r2SCAN+rVV10 gives C22H16Cl4CuS18 (space group P-1) a hole mass 14° off [1−10] of 7.2 m0 and a hole effective mass at 14° from the normal to the ab plane of 18 m0.

r²SCAN gives In2Zn3Ag8 (space group P2/m) a real permittivity ε′ at 633 nm of -20 and an imaginary part of the dielectric constant at a wavelength of 633 nm of 14.

r²SCAN gives Na2CrV2Se6 (space group C2/m) a local magnetic moment on Cr of 2.91 μB and a local magnetic moment on V of 1.69 μB.

r²SCAN gives Ba2SrIn2 (space group P-3m1) a reflectivity for light of wavelength 450 nm of 49 %, a reflectivity for light of wavelength 550 nm of 57 %, a reflectivity for light of wavelength 633 nm of 56 % and a reflectivity for light of wavelength 650 nm of 58 %.

r2SCAN+rVV10 predicts that SbPoBr (space group P3m1) has an energy offset between the first and second valence bands of 1.07 eV.

r²SCAN gives Ir5Rh6Co (space group Immm) an abs(m_spin) on Co (SOC) of 2.06 μB.

r2SCAN+rVV10 predicts that C6H4F2 (space group P21/c) has a formation energy relative to the convex hull of 253 meV atom⁻¹, an atomisation energy per atom of 5.14 eV atom⁻¹ and a crystal density of 1.60 g/cm^3.

HSE predicts that Pb2Ba6NF (space group Fm-3m) has a calculated VBM–CBM gap of 0.0 eV.

r2SCAN+rVV10 gives BaTe2 (space group Pnma) an average electron effective mass of 0.56 m0.

r²SCAN predicts that FeNi3Se4 (space group P-43m) has a real permittivity ε′ at 633 nm of -4.2 and an imaginary part of the dielectric constant at a wavelength of 633 nm of 9.9.

r2SCAN+U+rVV10 shifted to the HSE06 gap predicts that CrCuTl2Br6 (space group Fm-3m) has a direct contribution to the absorption coefficient at 589 nm of 50 per μm and a η_max of an ideal 0.5 μm thick solar cell (direct transitions only) of 16.0 %.

r2SCAN+rVV10 gives CsTaVS5 (space group P-1) an atomic volume of 26 Å3/atom.